Simulation summary

[WC] zinc blende gallium bismide [F-43m]: mean density of states in a window of roughly ±0.2 eV centred on E_F = 0.131 states/eV per atom
[PBEsol] trigonal Ti2CN [P-3m1], at the lattice parameters of Zr2CN: mean density of states in a window of roughly ±0.2 eV centred on E_F = 0.551 states/eV per atom, ⟨v_F⟩ = 2.979 10⁵ m/s
[PBEsol] InSbSe2Te, sheet (remark: doubtful): E_vac − E_VBM = 5.3 eV
[PBEsol] rhombohedral GaAl4As3Sb2 [R3m] (remark: doubtful: the gap is so narrow that the bands may be crossed or inverted): computed minimum direct energy gap = 0.024 eV
[PET-OMat-S+D3(BJ) (machine-learned potential)] Al3As2Sb [C2221]: aggregate compressional wave velocity V_P = 5.363 km s⁻¹, S-wave velocity of the polycrystalline material = 2.997 km s⁻¹, θ_D from the mean sound velocity = 340.9 K
[PET-MAD-S 1.6 (machine-learned potential)] trigonal Ga2BAsSb2 [P3m1]: lowest zone-centre optic mode frequency (negative when imaginary) = 48.98 cm⁻¹
[PW91] tetragonal ordered GaP0.5As0.5 [P-4m2], biaxially strained by -0.5% in the (100) plane: electron effective mass m* = 0.05 m_e
[PBE] Nb (columbium): bulk modulus = 171 GPa; vs expt.: bulk modulus = 170 GPa (bcc)
[revTPSS] orthorhombic Na2FeO3 [Cmc21], +1% biaxial strain parallel to (001), zero out-of-plane strain: direction-averaged hole mass m_h (harmonic mean) = 2.033 m_e, highest spin magnetic moment among all atomic sites = 2.755 Bohr magnetons
[PBEsol] rhombohedral Cd5Sn [R32]: mean density of states in a window of roughly ±0.2 eV centred on E_F = 0.397 states/eV per atom
[PBE0] tetragonal Sr2ZrTiO6 [P4/mmm]: computed band gap = 4.6 eV
[GFN1-xTB (tight binding)] monoclinic ordered MoS1.75Se0.25 [Pm], +0.75% uniaxial strain parallel to [010] (remark: doubtful: it relaxed to a cell whose proportions differ from the given one's by over 8%): computed minimum direct energy gap = 1.079 eV
[PBE] LiZnP [F-43m]: static dielectric constant = 16; vs expt.: static permittivity = 9.6 (zincblende)
[r2SCAN] tetragonal ZrNbCN [P4/mmm], biaxially strained by +1.2% in the (001) plane: mean density of states in a window of roughly ±0.2 eV centred on E_F = 0.351 states/eV per atom, ⟨v_F⟩ = 8.149 10⁵ m/s
[PBEsol] V2Se3Te, sheet, -2.4% biaxial strain in its plane: net spin moment = 0.3 μB/atom
[PET-MAD-S 1.6 (machine-learned potential)] LiLaPbP2 [Pmmm], +1.5% uniaxial strain along [100]: cell volume per atom = 22 Å^3/atom